Computed values

r2SCAN+rVV10 predicts that the (010) facet of orthorhombic MnFeB2 (Amm2) (film thickness 5.8 Å) has a surface energy of 3.60 J/m2.
PET-OMat-S (machine-learned potential) gives the (110) facet of tetragonal MgLa2 (P4/mmm) (film thickness 7.9 Å) a surface energy of 0.62 J/m2.
HISS gives the (11-20) surface of Ti2GaN (R3m) (7.4 Å film) (remark: doubtful: it includes the strain energy of another functional's geometry) a surface energy of 2.29 J/m2.
GGA-PBEsol predicts that the (11-20) facet of rhombohedral YScCSe (R3m) (film thickness 7.1 Å) has a surface energy of 1.37 J/m2.
MACE-MPA-0 (machine-learned potential) gives the (11-20) facet of trigonal Pb2SnSSe2 (P-3m1) (film thickness 4.2 Å) a surface energy of 0.14 J/m2.
GGA-PBEsol gives the (110) surface of Ag2Cu3Al8 (Cmmm) (20.5 Å film) a surface energy of 1.12 J/m2.
MACE-MPA-0 (machine-learned potential) predicts that the (010) surface of Hf3RhCo2 (Cmmm) (13.4 Å film) has a surface energy of 1.76 J/m2.
HSE gives the (100) facet of monoclinic Ba2CaB2S6 (C2/m) (film thickness 14.9 Å) a surface energy of 0.46 J/m2.
LDA gives the (110) facet of orthorhombic Ir3Ni (Pmmm) (film thickness 6.5 Å) (remark: doubtful: it includes the strain energy of another functional's geometry) a surface energy of 3.21 J/m2.
r²SCAN predicts that the (10-10) facet of hexagonal Sc2Mn3Ge (P6_3/mmc) (film thickness 12.7 Å) (remark: doubtful: it includes the strain energy of another functional's geometry) has a surface energy of 1.65 J/m2.
r2SCAN+rVV10 predicts that the (11-20) facet of rhombohedral LaAuCu2 (R3m) (film thickness 6.4 Å) (remark: doubtful: it includes the strain energy of another functional's geometry) has a surface energy of 1.30 J/m2.
PET-OMat-S (machine-learned potential) gives the (010) surface of Co3NiCu3 (Imm2) (5.2 Å film) a surface energy of 2.13 J/m2.
r²SCAN gives the (100) facet of tetragonal BaMgBi2 (P4/nmm) (film thickness 4.7 Å) (remark: doubtful: it includes the strain energy of another functional's geometry) a surface energy of 0.54 J/m2.
r²SCAN gives the (110) surface of BeSiSb2 (I-42d) (8.2 Å film) a surface energy of 0.82 J/m2.
GGA-PBEsol predicts that the (100) surface of AgCu4Al2 (I4/mmm) (6.0 Å film) (remark: doubtful: the cells may differ in a second way, such as a distortion that only some of them made, so their differences needn't come from the stated change) has a surface energy of 1.71 J/m2.
PET-OMat-S (machine-learned potential) gives the (110) facet of tetragonal Mg2Au3Bi (P4/mmm) (film thickness 4.7 Å) a surface energy of 0.60 J/m2.
HSE predicts that the (100) surface of BaPd2Sn2 (P4/nmm) (9.5 Å film) (remark: doubtful: it includes the strain energy of another functional's geometry) has a surface energy of 0.76 J/m2.
N12 predicts that the (11-20) facet of trigonal ordered Sc0.5In0.5N (P3m1) (film thickness 8.9 Å) (remark: doubtful: it includes the strain energy of another functional's geometry) has a surface energy of 1.41 J/m2.
r²SCAN predicts that the (100) facet of tetragonal YPd2Ge2 (I4/mmm) (film thickness 8.4 Å) has a surface energy of 1.40 J/m2.
HSE predicts that the (100) facet of orthorhombic Y3Cu2 (Cmmm) (film thickness 4.4 Å) (remark: doubtful: it includes the strain energy of another functional's geometry) has a surface energy of 1.09 J/m2.
GGA-PBEsol gives the (010) facet of monoclinic Ti3VC2N2 (C2/m) (film thickness 4.5 Å) a surface energy of 3.28 J/m2.
HSE03+SOC predicts that the (001) surface of BaCa2Sn (Cmcm) (9.0 Å film) (remark: doubtful: it includes the strain energy of another functional's geometry) has a surface energy of 0.58 J/m2.
PET-OMat-S (machine-learned potential) gives the (10-10) facet of hexagonal CrGe (P6/mmm) (film thickness 18.6 Å) a surface energy of 1.65 J/m2.
r2SCAN+SOC gives the (100) facet of orthorhombic ZrCuGa (Pnma) (film thickness 6.5 Å) (remark: doubtful: it includes the strain energy of another functional's geometry) a surface energy of 2.12 J/m2.
HSE12s gives the (10-10) surface of MgYAl (P-62m) (19.0 Å film) (remark: doubtful: it includes the strain energy of another functional's geometry) a surface energy of 1.44 J/m2.
r²SCAN predicts that the (001) facet of monoclinic Ag2Zn3Ga2 (C2/m) (film thickness 6.5 Å) has a surface energy of 0.63 J/m2.
r2SCAN+D4 predicts that the (010) surface of Ga4NP2As (Cm) (9.3 Å film) (remark: doubtful: it includes the strain energy of another functional's geometry) has a surface energy of 0.84 J/m2.
MACE-MPA-0+D3(BJ) (machine-learned potential) gives the (100) facet of orthorhombic RbAgO2 (Cmcm) (film thickness 4.6 Å) a surface energy of 0.32 J/m2.
r²SCAN predicts that the (010) facet of monoclinic CuNi3Sn2Sb (Cm) (film thickness 6.0 Å) has a surface energy of 1.31 J/m2.
r²SCAN predicts that the (110) surface of Pt8Pd (I4/mmm) (5.9 Å film) has a surface energy of 2.05 J/m2.
HSE gives the (001) surface of Ti5WRu6 (Immm) (6.5 Å film) (remark: doubtful: it includes the strain energy of another functional's geometry) a surface energy of 2.77 J/m2.
SOGGA gives the (010) facet of monoclinic Ba2CaAg2S4 (C2/m) (film thickness 4.0 Å) (remark: doubtful: it includes the strain energy of another functional's geometry) a surface energy of 0.51 J/m2.